Simulation summary

Compound  Method  Remark  Log10 of the desorption rate constant in s⁻¹ (200 °C)  Log10 of the desorption rate constant in s⁻¹ (300 °C)  Log10 of the desorption rate constant in s⁻¹ (400 °C)
AlH2F* on Al/Ir-terminated IrAl(110)  detailed balance with unit sticking on optB88-vdW//rev-vdW-DF2  the same calculation in rev-vdW-DF2 missed its lab check on binding energies; a bond is so stretched that an adsorbate may be little more than its pieces  -17.9  -12.0  -7.8
adsorbed NHNH on Mo(110)  detailed balance with unit sticking on optB88-vdW//rev-vdW-DF2  the same calculation in rev-vdW-DF2 missed its lab check on binding energies  -21.0  -14.3  -9.7